formula  space group  functional  remark  result
HfMoGa₆  P4/mmm  r2SCAN  elastically unstable  mass density 9.10 g/cm^3
Rh₃PtBi₄  P2/m  r2SCAN  -  shear elastic modulus 40.9 GPa; E-modulus 111 GPa; Poisson's ratio 0.35; mass density 12.9 g/cm^3; modulus of hydrostatic compression 123 GPa; AU 0.37
WFePd₆  P4/mmm  r2SCAN  -  electronic density of states N(EF) with SO coupling 0.52 per eV per atom
wurtzite-stannite Cu₂MgSiS₄  -  r2SCAN  -  B/G 2.56; P-wave velocity VP 5.96 km s⁻¹; shear sound velocity 3.02 km s⁻¹; average sound velocity 3.38 km s⁻¹; ΘD 380 K; minimum lattice thermal conductivity 0.95 W/(m·K)
CsCeTeCl2  Cmcm  r2SCAN+rVV10  -  V/N 38.1 Å3/atom
TiNi₁₄Al  P4/mmm  r2SCAN  -  site-resolved magnetic moment (Ti) -0.22 μB; site-resolved magnetic moment (Al) -0.03 μB
LaY9In2  P4/mmm  r2SCAN  -  V/N 30.9 Å3/atom
BaCu4O4  P4/nbm  r2SCAN  -  logarithmic volume derivative of the magnetic moment 0.02; modulus of hydrostatic compression 58.8 GPa
ZrTi₂Rh₃  P4/mmm  r2SCAN  -  abs(CQ) for Ti 6.16 MHz; highest pure quadrupole resonance frequency of titanium 1.32 MHz
BaZnSn3  I4mm  r2SCAN  -  dNN(Zn–Sn) 2.69 Å; dNN(Ba–Sn) 3.71 Å
C₈H₁₂CdN₆O₄S₂  P2₁/c  r2SCAN+rVV10  -  effective mass of holes in the a direction 3.2 m0; mh* along b 3.7 m0
MgIn₂SnBr₆  R3  r2SCAN+rVV10  -  basal-plane hole effective mass 1.7 m0; effective hole mass along the crystallographic c axis 2.5 m0